Computed values

| formula | space group | case | observed | functional | remark | result |
|---|---|---|---|---|---|---|
| La7IrPt4 | Cm, #8 | - | - | r²SCAN | metallic, and in good metals electrons carry most of the heat | bulk modulus divided by modulus of rigidity 3.57; longitudinal acoustic velocity 2.95 km/s; transverse sound velocity 1.33 km/s; vm 1.50 km/s; Debye temperature θD 145 K; minimum lattice thermal conductivity 0.33 W/(m·K) |
| Ag3Sn | Fm-3m, #225 | - | - | r²SCAN | - | mean Bader atomic volume of silver 18.3 Å^3; mean Bader atomic volume of tin 21.1 Å^3 |
| Cr2Ni6Ir | Fmmm, #69 | iridium-193 Mössbauer spectra | - | r²SCAN | - | δ(Ir) relative to metallic Ir 1.49 mm/s |
| KTbSiS4 | P2_1, #4 | - | - | r²SCAN+rVV10 | - | E(VB) − E(VB−1) 0.03 eV |
| SrCu(SeO3)2 | C2/c, #15 | - | - | r²SCAN | - | shear modulus 22.8 GPa; E-modulus 59.5 GPa; ν 0.30; crystallographic density Dx 4.39 g/cm³; bulk modulus (K) 45.3 GPa; universal elastic anisotropy (AU) 1.8 |
| K2Cu(SeO3)2 | C2/m | - | - | r²SCAN | - | nearest-neighbour Se–O distance 1.67 Å; nearest-neighbour Cu–O distance 1.98 Å; nearest-neighbour K–O distance 2.71 Å |
| TiNbMo4 | Cmmm | - | - | r²SCAN | - | number of electrons in occupied 3d states per Ti atom 2.8; DOS-weighted average of E − EF over occupied Ti 3d states -1.62 eV; number of electrons in occupied 4d states per Nb atom 4.2; DOS-weighted average of E − EF over occupied Nb 4d states -2.21 eV; number of electrons in occupied 4d states per Mo atom 5.2; DOS-weighted average of E − EF over occupied Mo 4d states -2.24 eV |
| V2Ni9Ge | P4/mmm, #123 | - | - | r²SCAN | - | E_f -0.20 eV per atom |
| C9H13N3O | P-1, #2 | - | - | r²SCAN+rVV10 | - | number of electrons in occupied 2p states per N atom 3.7; DOS-weighted average of E − E_VBM over occupied N 2p states -6.04 eV |
| Tl2AgMnBr6 | C2/m | - | - | HSE06 | - | computed energy gap 0.00 eV |
| Ti5AuZn6 | Immm, #71 | - | - | r²SCAN | - | 3d-projected local density of states at the Fermi level per eV per titanium atom 0.69; 5d-projected local density of states at the Fermi level per eV per gold atom 0.097; 3d-projected local density of states at the Fermi level per eV per zinc atom 0.010 |
| UWB4 | Pbam, #55 | - | - | r²SCAN | - | number of electrons in occupied 6d states per U atom 2.7; DOS-weighted average of E − EF over occupied U 6d states -4.38 eV; number of electrons in occupied 5f states per U atom 2.8; DOS-weighted average of E − EF over occupied U 5f states -1.14 eV; number of electrons in occupied 5d states per W atom 4.7; DOS-weighted average of E − EF over occupied W 5d states -3.58 eV |
| Cr2GaC | P63/mmc | - | bulk modulus 188 GPa (MAX phase) | r²SCAN | - | bulk modulus K 143 GPa |
| quaternary Heusler MnFeCoSi | - | - | - | r²SCAN | - | cell volume per atom 10.8 Å3/atom |
| LiNiAmF6 | P-31c, #163 | - | - | r²SCAN+U | - | ΔE_hull 58 meV per atom; crystallographic density Dx 6.07 g/cm³; heat of formation with spin-orbit effects included -3.227 eV per atom |
| La2Rh | Pnma | - | - | r²SCAN | - | imaginary dielectric function ε2 (interband only) at 0.5 eV 63; imaginary dielectric function ε2 (interband only) at 0.75 eV 39; imaginary dielectric function ε2 (interband only) at 1 eV 32; imaginary dielectric function ε2 (interband only) at 1.25 eV 25; imaginary dielectric function ε2 (interband only) at 1.5 eV 21; imaginary dielectric function ε2 (interband only) at 2 eV 20 |